First-principles data

Calculations on the neutral Pt vacancy (site 2 of 2) in ordered PtNiGe$_{0.5}$Si$_{1.5}$ (space group Pm, No. 6) (relative to the pure elements, supercell of 32 atoms) with PET-OMat-S (machine-learned potential) yield a defect formation enthalpy ΔH$_f$ of 1.93 eV.